Simulation summary

## a single Sb adatom at an A step (with a square microfacet) of Re(0001)
transition-state theory on r2SCAN+rVV10 results
remark: this method missed its lab check on barriers; the prefactor is assumed, and may be tenfold off
exchange rate per path for step descent at 25 °C: 3.2 s⁻¹
exchange rate per path for step descent at 100 °C: 700 s⁻¹
exchange rate per path for step descent at 250 °C: 320000 s⁻¹
exchange rate per path for step descent at 400 °C: 9.4e+06 s⁻¹

## single Ta adatom at an A step (with a square microfacet) of Ir(111)
transition-state theory on r2SCAN+rVV10 results
remark: this method missed its lab check on barriers; the prefactor is assumed, and may be tenfold off
exchange rate per path for step descent at 25 °C: 90 s⁻¹
exchange rate per path for step descent at 100 °C: 11000 s⁻¹
exchange rate per path for step descent at 250 °C: 2.8e+06 s⁻¹
exchange rate per path for step descent at 400 °C: 6e+07 s⁻¹

## single Pd adatom at an A step (with a square microfacet) of Au(111)
transition-state theory on RPBE with r2SCAN+rVV10's prefactor results
remark: the same calculation in r2SCAN+rVV10 missed its lab check on barriers; the prefactor is assumed, and may be tenfold off
exchange rate per path for step descent at 25 °C: 6.5e+09 s⁻¹
exchange rate per path for step descent at 100 °C: 1.9e+10 s⁻¹
exchange rate per path for step descent at 250 °C: 6.6e+10 s⁻¹

## a single Sn adatom at an A step (with a square microfacet) of Ni(111)
transition-state theory on RPBE results
remark: the same calculation in r2SCAN+rVV10 missed its lab check on barriers; the prefactor is assumed, and may be tenfold off
exchange rate per path for step descent at 25 °C: 2500 s⁻¹
exchange rate per path for step descent at 100 °C: 140000 s⁻¹
exchange rate per path for step descent at 250 °C: 1.3e+07 s⁻¹
exchange rate per path for step descent at 400 °C: 1.7e+08 s⁻¹

## lone Ru adatom at an A step (square microfacet) of Ru(0001), with Si at every third step-edge site
transition-state theory on PBEsol results
remark: the same calculation in r2SCAN+rVV10 missed its lab check on barriers; functionals disagree on its spin; the added element's arrangement is assumed; the prefactor is assumed, and may be tenfold off
exchange rate per path for step descent at 25 °C: 2.2e+06 s⁻¹
exchange rate per path for step descent at 100 °C: 3.9e+07 s⁻¹
exchange rate per path for step descent at 250 °C: 1e+09 s⁻¹
exchange rate per path for step descent at 400 °C: 6.1e+09 s⁻¹

## single zinc adatom at a close-packed step of Ag(100)
transition-state theory on r2SCAN+rVV10 results
remark: this method missed its lab check on barriers; the prefactor is assumed, and may be tenfold off
exchange rate per path for step descent at 25 °C: 1.2e+06 s⁻¹
exchange rate per path for step descent at 100 °C: 2.4e+07 s⁻¹
exchange rate per path for step descent at 250 °C: 7.8e+08 s⁻¹
exchange rate per path for step descent at 400 °C: 5.3e+09 s⁻¹

## a single Au adatom at a close-packed step of Ta(110)
transition-state theory on r2SCAN+rVV10 with PBEsol's prefactor results
remark: this method missed its lab check on barriers; the program warned about an electronic state; the slab's magnetism may be an artefact; the prefactor is assumed, and may be tenfold off
exchange rate per path for step descent at 25 °C: 9e-05 s⁻¹
exchange rate per path for step descent at 100 °C: 0.15 s⁻¹
exchange rate per path for step descent at 250 °C: 660 s⁻¹
exchange rate per path for step descent at 400 °C: 71000 s⁻¹

## one adsorbed Mg atom at a B-type step (triangular, {111}-like step face) on Mg(0001)
transition-state theory on r2SCAN+rVV10 results
remark: this method missed its lab check on barriers; the prefactor is assumed, and may be tenfold off; only a scale, as the barrier is under 3 kT
exchange rate per path for step descent at 25 °C: 1.4e+12 s⁻¹
exchange rate per path for step descent at 100 °C: 1.4e+12 s⁻¹
exchange rate per path for step descent at 250 °C: 1.5e+12 s⁻¹
exchange rate per path for step descent at 400 °C: 1.5e+12 s⁻¹

## single Cu adatom at an Sn-substituted A-type step of Cu(111), with every second edge atom replaced by Sn
transition-state theory on PBEsol with r2SCAN+rVV10's prefactor results
remark: the same calculation in r2SCAN+rVV10 missed its lab check on barriers; the adatom is metastable, as it's lower once it enters or rearranges the surface; the added element's arrangement is assumed; the prefactor is assumed, and may be tenfold off
exchange rate per path for step descent at 25 °C: 2.3e+09 s⁻¹
exchange rate per path for step descent at 100 °C: 1e+10 s⁻¹
exchange rate per path for step descent at 250 °C: 5.2e+10 s⁻¹
exchange rate per path for step descent at 400 °C: 1.3e+11 s⁻¹

## single tungsten adatom at a close-packed step of V(110)
transition-state theory on PBEsol results
remark: the same calculation in r2SCAN+rVV10 missed its lab check on barriers; the adatom is metastable, as it's lower once it enters or rearranges the surface; the prefactor is assumed, and may be tenfold off
exchange rate per path for step descent at 25 °C: 1.4e+10 s⁻¹
exchange rate per path for step descent at 100 °C: 3.7e+10 s⁻¹

## a single Co adatom at an A step (with a square microfacet) of Pd(111)
transition-state theory on PBEsol results
remark: the same calculation in r2SCAN+rVV10 missed its lab check on barriers; the adatom is metastable, as it's lower once it enters or rearranges the surface; the prefactor is assumed, and may be tenfold off
exchange rate per path for step descent at 25 °C: 7e+09 s⁻¹
exchange rate per path for step descent at 100 °C: 2.4e+10 s⁻¹
exchange rate per path for step descent at 250 °C: 9.5e+10 s⁻¹